monoclinic La₆PdAu₂C (P2₁/c, monoclinic) was studied in DFT (r2SCAN), where its magnitude of the Au quadrupole coupling constant equals 209 MHz and its highest NQR transition frequency for Au equals 119 MHz.
Within r2SCAN + SOC, tetragonal Ta₅VFe₄ (P4/mmm, tetragonal) is found to have an orbital moment μL of V for spins parallel to the c axis of -0.111 Bohr magnetons and a V orbital moment for magnetization along [110] of -0.088 Bohr magnetons.